Calculated properties

crystal  system  method  remark  result
low-cristobalite SiO2(101) with 4.9 single silanol groups per square nanometre  reaction O-AlMeCl* + OH → O-AlCl(OH)* + Me (ligand's substitution by a radical; following O-H* + AlMe2Cl → O-AlMeCl* + CH4; the grafted Al is bonded to one O and one OH of the surface), in-plane supercell area 1.63 nm²  ωB97M-V//r2SCAN+rVV10 with a CCSD(T) cluster correction  not checked against measurements; a barrierless path may exist; the saddle may be that of another motion; the surface has already gained unpaired spins  activation barrier (from the adsorbed state) 0.25 eV
(111) face of germanium capped with hydrogen atoms  reaction GaCH3(g) + H* → GaH(CH3)* (insertion in a surface bond) at a surface Ge atom, in-plane supercell area 1.25 nm²  rev-vdW-DF2//r2SCAN+rVV10  not checked against measurements  activation barrier (from the adsorbed state) 0.35 eV; transition-state energy (relative to the separated reactants) 0.11 eV; reverse barrier 1.34 eV; overall barrier (largest rise from any state to a later one) 0.35 eV
(110) surface of silicon with every outermost atom terminated by a single hydrogen atom  etch step (*Si)(*SiH)2SiI + HI(g) → (*Si)(*SiH)SiI2 + *SiH2 (HI breaking the Si-Si chain bond), A_cell = 1.25 nm²  HSE06-D3(BJ)//r2SCAN+rVV10 with a CCSD(T) cluster correction  r2SCAN+rVV10 missed its lab check on barriers; no saddle was found  activation barrier (from the adsorbed state) 2.06 eV